Simulation summary

PBEsol on HSE06 geometries run on 4H-SiC, aluminum–chlorine defect pair (AlSi–ClC), 4H polytype, charge +1, spin 1/2, on the hexagonal site of C and the hexagonal site of Si, about Cs symmetry, nucleus: Cl with 3 Si at 2.24 to 2.48 Å and 1 Al at 2.30 Å, part of the defect, 2.48 Å from the atom with the most spin (remark: the isotropic part lacks core polarization; in a test radical the isotropic part was over 25% off the all-electron value) finished: Fermi contact term for ³⁵Cl = 78.0 MHz, ³⁵Cl dipolar hyperfine constant T (A∥ = a_iso + 2T) = 1.90 MHz
r2SCAN on HSE06 geometries run on m-ZrO2, chlorine–magnesium defect pair (ClO–MgZr), charge 0, spin 1/2, on the O site with 3 Zr at a mean 2.09 Å, about C1 symmetry, nucleus: Cl with 1 Mg at 2.34 Å, 3 Zr at 2.49 to 3.26 Å and 1 O at 2.50 Å, part of the defect, 2.5 Å from the atom with the most spin (remark: this charge is never the stable one; the isotropic part lacks core polarization; in a test radical the isotropic part was over 25% off the all-electron value) finished: Fermi contact term for ³⁵Cl = 47.8 MHz, ³⁵Cl dipolar hyperfine constant T (A∥ = a_iso + 2T) = 21.6 MHz